PBEsol run on Mg2BaSb2 in No. 164 finished: mean electron effective mass = 0.32 m_e
PBEsol run on B32 AlLi, at 20 GPa finished: electrons' mean free path at 300 K = 16.31 nm
PBEsol run on Na2BrF in No. 123 finished: density = 2.925 g/cm³, mean distance to the nearest neighbour = 2.720 Å, mean distance from F to its 6 nearest neighbours = 2.740 Å, mean distance from Br to its 6 nearest neighbours = 2.740 Å
LDA run on fluorite-type Al2Pt finished: calculated band gap = 0.0 eV; vs expt.: band gap = 0 eV (a metal, no gap)
GW (G₀W₀@LDA) run on InP finished: calculated smallest direct gap = 1.244 eV; vs expt.: band gap = 1.35 eV (cubic (-43m))
r2SCAN run on chalcopyrite GaCuTe2 finished: calculated band gap = 0.8 eV; vs expt.: band gap = 1.23 eV (chalcopyrite)
LDA+SOC run on antifluorite Li2Se, +1.5% biaxial strain in (001), no Poisson relaxation finished: hole mass (harmonic mean over directions) = 0.543 m_e
LDA run on Cu2AlInTe4 in I-4 finished: hole mass (harmonic mean over directions) = 0.139 m_e, energy of mixing from CuInTe2 and CuAlTe2 in the I-42d structure = 2.767 meV/atom
PBEsol run on half-Heusler NiScSb in No. 216 finished: volume = 18 Å³/atom
PET-OMAD-S (machine-learned potential) run on NiAs-type MgSe finished: energy relative to the rocksalt structure = 8.00 meV/atom
SevenNet-0 (machine-learned potential) run on MoTaN2 in No. 44 finished: volume = 11 Å³/atom
PBE run on HgCdSSe in No. 156 finished: lowest optical phonon at the zone centre (negative if imaginary) = 29.51 cm⁻¹
PW91+SOC run on Mo in Im-3m, at 2.5 GPa finished: density of states within about 0.2 eV of the Fermi level = 0.622 states/eV per atom, mean Fermi velocity = 8.014 10⁵ m/s
HSEsol run on half-Heusler NiYSb finished: calculated band gap = 0.5 eV
HSE06 run on AlSb, uniaxial [001] strain of +1.5% finished: calculated band gap = 1.8 eV; vs expt.: unstrained AlSb (F-43m): band gap = 1.65 eV (300 K)
PBEsol run on YGa2N3 in No. 119 finished: elastic constant C33 = 204.5 GPa, elastic constant C44 = 16.57 GPa, Poisson's ratio (Hill average) = 0.396, longitudinal speed of sound in a polycrystal = 5.950 km/s, transverse speed of sound in a polycrystal = 2.474 km/s, elastic Debye temperature = 351.3 K